Simulation summary

ordered Ga0.5Al0.5N (space group P3m1), -2.25% uniaxial strain along [0001] by GW (G0W0 from PBE) -> theoretical band gap 4.18 eV